{"formula": "reaction Ti(N(CH3)2)2Cl2* → Ti(CH3NCH2)(N(CH3)2)Cl2* + H* on Si-terminated C54-TiSi2(111) precovered with 3.7 N(CH3)2 per nm²", "case": "surface cell area 1.36 nm²", "xc": "RPBE//rev-vdW-DF2", "remark": "the reactant is unbound in this method, so this means little", "activation energy (Ea) relative to the adsorbed reactant state [eV]": 1.87}
{"formula": "amorphous oxide of In and Ga in the atomic ratio 1:2", "case": "Ga atom (bonded to 4 O; 3.57 Å from the defect) at an O vacancy holding one H (charge -1; as H on metal; the missing O was bonded to 2 In and 2 Ga; nearest metals In at 1.8 Å, Ga at 2.0 Å, In at 2.1 Å, Ga at 2.5 Å and Ga at 3.7 Å)", "xc": "r²SCAN", "remark": "not checked against measurements; a learned potential made the glass; metals trap two of the electrons, and in HSE06 such forms are almost never as stable as charge +1; without the cell's charged background, about 0.2 eV higher per unit of positive charge; with the core hole its sign may differ", "Ga 1s binding energy shift without final-state effects, relative to the Ga average in the defect-free film [eV]": -0.20, "defect-induced initial-state shift in the Ga 1s binding energy of the same atom [eV]": 0.01}
{"formula": "the gas-phase ligand exchange SiH2I2 + BBr3 → SiHBrI2 + BHBr2", "xc": "r2SCAN-D4//ωB97X-D3(BJ)", "remark": "not checked against measurements", "enthalpy of reaction at 298 K [kJ/mol]": -19.7}
{"formula": "monoclinic HfO2", "sg": "P21/c", "case": "Ti on Hf's site next to interstitial N, net spin 1 μB at charge -2 and 0 μB at charge -3, in a metastable form at charge -2", "xc": "DD-r2SCAN", "remark": "one charge is never the lowest (negative U); the same atoms are lower as another defect; the host also self-traps holes; such values missed their lab check", "FWHM at 0 K of the luminescence from hole capture by a centre of charge -3 [eV]": 0.53}
{"formula": "S at the (21-31) twin boundary in hcp Ru", "case": "interstitial, 3.21 solute atoms per nm²", "xc": "LAK + Landauer transport", "remark": "the same calculation in r2SCAN missed its lab check on pure metals' clean boundaries; may not be converged", "ΔγGB (specific resistance change from the clean GB) [fΩ m²]": -0.012, "area-specific resistance [fΩ m²]": 0.766, "mean electron reflection probability [%]": 53.7, "Landauer G/A [×10¹⁵ S/m²]": 0.7015}
{"formula": "TiSi(210) slab with one Nb atom substituted at the Ti site 0.8 Å below its Si/Ti-terminated surface", "case": "lattice parameters b < c < a", "xc": "RPBE on rescaled rev-vdW-DF2 geometries", "remark": "the same calculation in rev-vdW-DF2 missed its lab check on pure metals", "formation energy of substitutional Nb on the Ti site (referenced to the elemental solids) [eV]": 0.13, "segregation energy ΔE_seg referenced to a like site 5.1 Å beneath the surface (negative values favour this site) [eV]": -0.06}
{"formula": "wurtzite GaN", "sg": "P63mc", "case": "O on N's site next to a vacancy of N, charge +1, spin 1/2, about Cs symmetry, nucleus: N with 4 Ga at 1.94 to 1.97 Å, 1.96 Å from the atom with the most spin, mean of 2 alike", "xc": "PBEsol on HSE06 geometries", "isotropic part of the nitrogen-14 hyperfine tensor [MHz]": 8.34, "dipolar hyperfine coupling T of ¹⁴N (A∥ = A_iso + 2T) [MHz]": 1.09, "¹⁴N NQCC [MHz]": 0.67, "local spin population from Voronoi analysis [electrons]": 0.023}
{"formula": "initially bare Cu(110), then modified (added Cl: 16.7 per nm²)", "case": "recoil ejection of Cu from the surface, kick along the outward normal to the Cu atom, which has 2 Cu-Cu and 4 Cu-Cl bonds to the surface and lies 1.65 Å below the highest atom, 0.72 nm² cell at 0 K", "xc": "PBEsol on r2SCAN geometries", "remark": "the same calculation in r2SCAN missed its lab check on differences between elements' cohesive energies", "neutral Cu removal energy at frozen geometry [eV]": 4.52}
{"formula": "Ge (germanium)", "case": "vacancy complexed with the fluorine interstitial, at the measured lattice, charge -1, spin 1, about Cs symmetry, nucleus: Ge with 4 Ge at 2.45 to 2.50 Å, 2.5 Å from the atom with the most spin, mean of 2 alike", "xc": "r2SCAN on HSE06 geometries", "remark": "the ground state is unsure; probably depends on the cell's size; the isotropic part lacks core polarization", "isotropic ⁷³Ge hyperfine constant [MHz]": -9.59, "⁷³Ge axial hyperfine parameter b (defined by A∥ = a + 2b) [MHz]": -0.83}
{"formula": "Al(CH3CH(CH2)CH3)3I* → Al(CH3CH(CH2)CH3)2I* + CH3CH(CH2)CH3* step on Al-terminated ZrAl3(110) in the D0₂₃ (tI16) structure", "xc": "rev-vdW-DF2", "remark": "an earlier saddle may be higher; the saddle is mainly another motion than the bond's breaking", "d(Al–C) at the transition state for the bond being cleaved [Å]": 3.61, "magnitude of the imaginary vibrational wavenumber at the saddle point, slab kept rigid [cm^-1]": 28, "net Bader charge on the adsorbate in the activated complex [e]": -0.94, "ZPVE correction to the forward barrier height [eV]": 0.00}
{"formula": "Pbcn-phase HfO2 with In substituting 6.25% of the cations, compensated by O vacancies at 1.56% of O sites", "case": "polar-phase (001) in-plane lattice, ε∥ = 0%, this phase in its lowest-energy epitaxial orientation, single quasirandom Hf30In2O63 supercell", "xc": "r2SCAN+rVV10", "mean qB(In) [e]": 1.99, "mean qB(Hf) [e]": 2.74, "mean qB(O) [e]": -1.37}
{"formula": "(111) facet of In2O3 in the bixbyite structure, hydroxylated to 3.4 bridging OH per nm²", "case": "Ti atom (in C6H18N3Ti; bonded to 3 N, and to O of the surface) of the adsorbed product of the step O-H* + Ti(NMe2)4 → O-Ti(NMe2)3* + HNMe2, areal coverage of 0.56 per square nanometer", "xc": "r2SCAN+rVV10", "remark": "the product may have lower forms", "d_min(Ti–N) [Å]": 1.90, "maximum Ti–N bond length [Å]": 2.02, "adsorbate–surface Ti–O bond length [Å]": 1.71, "vertical position with respect to the top non-H surface atom prior to adsorption [Å]": 1.6}